According to r²SCAN, hexagonal LuAgSi in P-62m, No. 189 has a plasma energy (a) of 1.2 eV and a plasma energy (c) of 2.0 eV.

At the r²SCAN level, orthorhombic Ca2Pd2Ge in Fdd2, No. 43 shows a plasma energy (a) of 1.9 eV, a plasma energy (b) of 2.3 eV and a plasma energy (c) of 0.97 eV.

At the r²SCAN level, Nb3Ir in Pm-3n shows a plasma energy of 4.2 eV, a root mean square Fermi speed of 0.46 ×10⁶ m/s, a states of both spins at Fermi level of 0.54 per eV per atom, an electron phonon coupling lambda of 0.48, a transport electron phonon coupling of 0.49 and a phonon energy below which half of the transport coupling lies of 18 meV.

According to r²SCAN, Cu4Ge in I4/m has a plasma energy of 7.2 eV, a root mean square Fermi speed of 0.96 ×10⁶ m/s, a states of both spins at Fermi level of 0.26 per eV per atom, an electron phonon coupling lambda of 0.29, a transport electron phonon coupling of 0.31 and a phonon energy below which half of the transport coupling lies of 15 meV.